Calculated properties

crystal; symmetry; functional; remark; enthalpy of formation [eV atom⁻¹]
monoclinic AgCuAl₂; P2/m; PET-OMAD-S (machine-learned potential); -; -0.09
tetragonal MnFePd₃Ni₃; P4mm; rSCAN; doubtful: it includes the strain energy of another functional's geometry; -0.18
tetragonal Ba₂AlTaO₆; P4/mmm; SevenNet-l3i5 (machine-learned potential); -; -2.94
B4N3Sb; P-6m2; rev-vdW-DF2; -; 1.17
PtCo2NiSi4; Pm; PET-OMat-S (machine-learned potential); -; -0.56
orthorhombic RuCuAl₁₂; Amm2; PET-OMat-S (machine-learned potential); -; -0.15
monoclinic Pb₆S₅Se; P2/m; DFT-r2SCAN; -; -0.67
NaLaTiO4; I4mm; r2SCAN+rVV10; doubtful: it includes the strain energy of another functional's geometry; -3.32